DFT results

When KRb3SeSO6 in P3m1 is calculated with r2SCAN+D3(BJ), the calculated energy band gap is 4.64 eV.

When zinc-blende GaAs in F-43m (+1.5% shear strain between [110] and [001]) is calculated with WC, the calculated energy band gap is 0.34 eV. Experiment gives unstrained GaAs (F-43m) a band gap of 1.42 eV (300 K).

When Si7 Sn1 in I-42m (-3% biaxial strain in the (001) plane, other dimensions held) is calculated with r2SCAN, the calculated energy band gap is 0.37 eV.

When P4 Pt4 Zr3 in I-42m is calculated with HSE06, the calculated energy band gap is 1.26 eV.

When Ru6 Ta1 Ti1 in P4/mmm is calculated with PBEsol, the calculated energy band gap is 0.00 eV.

We ran HSE06 on Cr3 V2 in I4/mmm (+1% biaxial strain in the (110) plane) and found that its calculated energy band gap is 0.00 eV.

When AgVGe in P4/nmm (on the lattice of MgVGe) is calculated with HSE06, the calculated energy band gap is 0.00 eV.

When Ag1 Ga1 Te2 in R-3m (on the lattice of InGaTe2) is calculated with HSE06, the calculated energy band gap is 0.00 eV. Experimentally, unstrained Ag1 Ga1 Te2 (chalcopyrite, I-42d) has a band gap of 1.32 eV (298 K, direct).

We ran LDA on Co3 Mo1 Si4 in R3 and found that its calculated energy band gap is 0.00 eV.

When Al1 B1 P2 in P-4m2 (-0.5% uniaxial strain along [110]) is calculated with r2SCAN0, the calculated energy band gap is 2.15 eV.

We ran mBEEF on Cu2 S3 Te1 V1 in Cm (+0.75% biaxial strain in the (001) plane) and found that its calculated energy band gap is 0.00 eV.

When Ag1 Cl6 Sn1 Tl1 in P312 is calculated with TASK, the calculated energy band gap is 2.45 eV.

We ran r2SCAN on K1 Rb3 Se4 Zn2 in Cm and found that its calculated energy band gap is 2.67 eV.

We ran HSE06 on LiVTe2 in P63/mmc (+1% biaxial strain in the (0001) plane) and found that its calculated energy band gap is 0.53 eV.

When ZnCd4SSe4 in Imm2 is calculated with mBJ, the calculated energy band gap is 2.05 eV.

We ran LDA on F6 Mo1 Sr1 in P312 and found that its calculated energy band gap is 0.00 eV.